First-principles data

Q: What does r²SCAN give for IrMn$_{4}$Zr$_{5}$ (space group P4/mmm)?
A: The max. atomic-sphere spin moment m$_{s}$ is 3.69 μB.

Q: What does r²SCAN give for Sn$_{12}$Co$_{4}$La (space group Im-3)?
A: The principal EFG component V$_{zz}$ at the La site is -0.12 ×10²¹ V/m², the lanthanum electric field gradient (EFG) asymmetry parameter is 0.49, the abs(C$_{Q}$) for La is 0.622 MHz, the highest La NQR frequency is 0.130 MHz, the principal EFG component V$_{zz}$ at the Co site is 5.27 ×10²¹ V/m² and the cobalt electric field gradient (EFG) asymmetry parameter is 0.35.

Q: What does r²SCAN give for In$_{2}$Rh$_{4}$SrGe$_{4}$ (space group I-42m)?
A: The E$_{f}$ is -0.62 eV per atom.

Task: estimate the r²SCAN result for Sc6Ru5Rh (space group Immm).
Answer: density of states at the Fermi level 0.58 per eV per atom

Task: estimate the r²SCAN result for Ba$_{7}$RhB$_{6}$O$_{18}$ (space group R-3).
Answer: effective mass of holes in the a–b plane 43 m_e and c-axis hole effective mass 20 m_e

Q: What does HSE give for GaFeSbO$_{6}$ (space group C2/c)?
A: The calculated electronic band gap is 1.62 eV.

Task: estimate the r²SCAN result for SrPH (space group P2$_{1}$/m).
Answer: principal EFG component V$_{zz}$ at the H site 1.62 ×10²¹ V/m², hydrogen electric field gradient (EFG) asymmetry parameter 0.01, abs(C$_{Q}$) for H 0.112 MHz and highest H NQR frequency 0.084 MHz

Task: estimate the r²SCAN result for Ag8In4Ga (space group Pmm2).
Answer: L* (CIELAB colour) 92, CIELAB a* 0.00, color parameter b* 3 and C* 3